Simulation summary

Compound	Space group	Method	Remark	Result
KAg3ZrSe4	#215	r²SCAN	-	formation energy -0.86 eV/atom
Zn3C	#166	PET-OMat-S (machine-learned potential)	-	formation energy 0.75 eV/atom
MgMnCu4Si2S8	Pm	GGA-PBEsol	doubtful	hole mass (harmonic mean over directions) 0.685 m_e
Co2Si3	#164	HSE	-	calculated band gap 0.00 eV
NbMoPt4	#47	GGA-PBEsol	-	bulk modulus 289 GPa
Mg3Hf2TiIr3Ga3	#44	r²SCAN	doubtful	electron effective mass 1.72 m_e
Li2MgGeTe4	#82	GGA-PBEsol	without LO-TO splitting	highest zone-center phonon 341 cm-1
ScFBrI	#160	r2SCAN+D3(BJ)	-	volume 23.2 Å³/atom